Calculated properties

Compound & Symmetry & System & Theory & Remark & Result \\
\hline
K₂MgCl₂I₂ & I4/mmm & neutral interstitial H, 35-atom host supercell & r2SCAN & - & total magnetization of the cell 1 Bohr magnetons \\
K₂H₆PbO₆ & R3̄ & P-on-O substitution, site fraction 1/24 & r²SCAN+rVV10 & - & total magnetization of the cell 1 Bohr magnetons \\
RbMgSbBr₆ & P312 & Te-on-Br substitution, 16.7% Te substitution & AM05 & doubtful: the k-mesh, or the interpolation on it, may be too coarse & total magnetization of the cell 0.500 Bohr magnetons; largest atomic spin magnetic moment 0.182 Bohr magnetons \\
CaGe₂O₅ & P1̄ & W-on-Ca substitution, site fraction 1/4 & LDA & doubtful: the moment doesn't fit the electron count, so bands are partly filled on this k-mesh & total magnetization of the cell 2.85 Bohr magnetons; largest atomic spin magnetic moment 1.943 Bohr magnetons \\
Ba3SiO5 & I4/mcm & Au substituting for Si, 1 in 4 & vdW-DF-C09 & - & total magnetization of the cell 1 Bohr magnetons; largest atomic spin magnetic moment 0.218 Bohr magnetons \\
Ag2ZnSnS4 & I-42m & Mn substituting for Sn, 1 in 4 & r2SCAN & - & total magnetization of the cell 3.001 Bohr magnetons; largest atomic spin magnetic moment 3.708 Bohr magnetons \\
Ca₃Fe₃Si₂SbO₁₄ & P321 & neutral vacant Si site, 46-atom host supercell & PBEsol & not the ground state; doubtful & total magnetization of the cell 26 Bohr magnetons; largest atomic spin magnetic moment 3.700 Bohr magnetons \\
Ga₅Al₂As₇ & Imm2 & neutral vacant Al site, 28-atom host supercell & r²SCAN+rVV10 & doubtful: the moment doesn't fit the electron count, so bands are partly filled on this k-mesh & total magnetization of the cell 0.831 Bohr magnetons; largest atomic spin magnetic moment 0.188 Bohr magnetons \\
vanadium monoselenide (VSe) & Cmcm & W-on-vanadium substitution, site fraction 1/16 & r2SCAN & - & total magnetization of the cell 1 Bohr magnetons; largest atomic spin magnetic moment 2.497 Bohr magnetons \\
ordered Ga₀.₄Al₀.₆P₀.₄Sb₀.₆ & R3m & neutral vacant P site (site 2 of 2), 40-atom host supercell & LDA & doubtful & total magnetization of the cell 0.002 Bohr magnetons; largest atomic spin magnetic moment 0.000 Bohr magnetons \\
MgCdZn2Se4 & P3m1 & In substituting for Zn (site 1 of 2), 1 in 8 & LDA & doubtful: the moment doesn't fit the electron count, so bands are partly filled on this k-mesh & total magnetization of the cell 0.555 Bohr magnetons; largest atomic spin magnetic moment 0.121 Bohr magnetons \\
lithium peroxide (LiO) & C2/m & Mg-on-Li substitution, 6.25% Mg substitution & r2SCAN & - & total magnetization of the cell 1 Bohr magnetons; largest atomic spin magnetic moment 0.466 Bohr magnetons \\
chalcopyrite silver indium sulfide & - & Nb-on-In substitution, site fraction 1/10 & r2SCAN & - & total magnetization of the cell 1.926 Bohr magnetons; largest atomic spin magnetic moment 1.144 Bohr magnetons \\
Ba2LaTaO6 & R-3 & Lu substituting for Ta, 1 in 4 & optB86b-vdW & doubtful: the moment doesn't fit the electron count, so bands are partly filled on this k-mesh & total magnetization of the cell 1.006 Bohr magnetons; largest atomic spin magnetic moment 0.145 Bohr magnetons \\
CsAcTe₂ & R3̄m & Sb-on-Te substitution, 7.14% Sb substitution & PBEsol & - & total magnetization of the cell 1 Bohr magnetons; largest atomic spin magnetic moment 0.444 Bohr magnetons \\
ordered WVS₂.₅Se₁.₅ & P3m1 & P-on-S substitution (site 1 of 5), 6.67% P substitution & HSE06+D3(BJ) & - & total magnetization of the cell 2.991 Bohr magnetons; largest atomic spin magnetic moment 1.149 Bohr magnetons \\
ordered W₀.₇₅Mo₀.₂₅S₀.₂₅Se₁.₇₅ & Pm & Bi-on-Se substitution (site 6 of 7), site fraction 1/14 & rVV10 & doubtful: the moment doesn't fit the electron count, so bands are partly filled on this k-mesh & total magnetization of the cell 0.858 Bohr magnetons; largest atomic spin magnetic moment 0.115 Bohr magnetons \\
wolframite nickel tungstate & - & Pd-on-Ni substitution, 25% Pd substitution & optB88-vdW & not the ground state & total magnetization of the cell 3.999 Bohr magnetons; largest atomic spin magnetic moment 1.536 Bohr magnetons \\
ZrGe₂N₄ & R3m & Al-on-Ge substitution (3-fold site), site fraction 1/8 & PBEsol & - & total magnetization of the cell 0.979 Bohr magnetons; largest atomic spin magnetic moment 0.069 Bohr magnetons \\
AcGaF6 & R-3m & neutral O interstitial, 24-atom cell & SCAN & - & total magnetization of the cell 2 Bohr magnetons; largest atomic spin magnetic moment 1.412 Bohr magnetons \\
B20 cobalt monosilicide & P2₁3 & Cd-on-Si substitution, site fraction 1/16 & GAM & doubtful: the moment doesn't fit the electron count, so bands are partly filled on this k-mesh & total magnetization of the cell 0.602 Bohr magnetons; largest atomic spin magnetic moment 0.089 Bohr magnetons \\
hexagonal YGaO₃ & P6₃cm & Cd-on-Ga substitution, site fraction 1/6 & r²SCAN+rVV10 & - & total magnetization of the cell 1 Bohr magnetons; largest atomic spin magnetic moment 0.190 Bohr magnetons \\
Co5NiSe8 & I-4m2 & neutral Ni-on-Se antisite (next to 4 Co), 28-atom cell & HSE06 & doubtful & total magnetization of the cell 2 Bohr magnetons; largest atomic spin magnetic moment 2.336 Bohr magnetons \\
K₂PtC₆N₆ & P3̄1m & As-on-C substitution, site fraction 1/18 & r²SCAN+D3(BJ) & - & total magnetization of the cell 1 Bohr magnetons; largest atomic spin magnetic moment 0.531 Bohr magnetons \\